Computed values

[DFT-r2SCAN] tetragonal CoAl5 (space group I4/mcm): modulus of rigidity = 57 GPa, Young modulus = 145 GPa
[DFT-r2SCAN] hexagonal BaPd2In3 (space group P6/mmm): modulus of rigidity = 26 GPa, Young modulus = 70 GPa
[DFT-r2SCAN] orthorhombic LuNiO3 (space group Pnma): modulus of rigidity = 93 GPa, Young modulus = 243 GPa
[DFT-r2SCAN] rhombohedral Ca3Lu4O9 (space group R3): modulus of rigidity = 54 GPa, Young modulus = 143 GPa
[DFT-PBEsol] LuHgIn (space group P63mc): modulus of rigidity = 41 GPa, Young modulus = 104 GPa
[DFT-r2SCAN] Zr3RhO (space group Cmcm): modulus of rigidity = 75 GPa, Young modulus = 196 GPa
[DFT-r2SCAN] orthorhombic NbW3Mo2 (space group Imma): modulus of rigidity = 129 GPa, Young modulus = 336 GPa
[DFT-r2SCAN] trigonal Pr2N (space group P-3m1): modulus of rigidity = 18 GPa, Young modulus = 48 GPa
[DFT-r2SCAN] RuGa12 (space group Im-3m): modulus of rigidity = 58 GPa, Young modulus = 142 GPa
[DFT-r2SCAN] Co3Ni8 (space group C2/m): modulus of rigidity = 102 GPa, Young modulus = 266 GPa
[r2SCAN+U+rVV10] kagome-staircase Ni3V2O8: modulus of rigidity = 72 GPa, Young modulus = 185 GPa
[DFT-PBEsol] monoclinic KTa2Se4 (space group Pm): modulus of rigidity = 22 GPa, Young modulus = 54 GPa